[SevenNet-0 (machine-learned potential)] Si3GeN4O2 in #1: volume per atom = 12.6 Å^3/atom
[r2SCAN meta-GGA] Ga2Al3Sb5 in #44: volume per atom = 29.3 Å^3/atom
[DFT (PBEsol)] Cd8Se3STe4 in #156: volume per atom = 30.7 Å^3/atom
[DFT (PBE)] In3Al2BN6 in #157: volume per atom = 12.3 Å^3/atom